Computed values

crystal optics for second-harmonic generation (r2SCAN's bands, shifted to HSE06's gap) predicts that Nb2Ra5O10 (Cmc21) (wavelength: 1064) has a birefringence at a wavelength of 1064 nm of 0.042 and a shortest phase-matched second-harmonic wavelength of 540 nm.